DFT results

When vacancy-mediated migration of Zr in cubic niobium carbide (NbC) (Fm-3m) (occupying the Nb lattice site, associated with a missing Nb atom) is calculated with RPBE on r2SCAN geometries (remark: not checked against measurements; the ideal crystal is unstable in this method; activation energies built on it missed their lab check), the 3D migration barrier is 4.82 eV and the energy of the highest solute–vacancy exchange transition state above the lowest-energy solute–vacancy pair is 4.81 eV.

When vacancy-mediated migration of Ru in cubic silver (Ag) (Fm-3m) (occupying the Ag lattice site, associated with a missing Ag atom) is calculated with r2SCAN (remark: not checked against measurements), the 3D migration barrier is 1.08 eV, the energy of the highest solute–vacancy exchange transition state above the lowest-energy solute–vacancy pair is 1.08 eV and the vacancy–solute binding energy, positive for attraction is 0.01 eV.

We ran optB86b-vdW on r2SCAN geometries on vacancy-mediated migration of La in cubic nickel disilicide (NiSi2) (Fm-3m) (occupying the Si lattice site, associated with a missing Si atom) (remark: not checked against measurements; an upper bound; activation energies built on it missed their lab check) and found that its 3D migration barrier is 1.81 eV.

When interstitial Be diffusion in hexagonal titanium (Ti) (P6_3/mmc) is calculated with PBEsol on r2SCAN geometries (remark: not checked against measurements; activation energies built on it missed their lab check), the migration energy along [001] is 0.44 eV and the 3D migration barrier is 0.50 eV.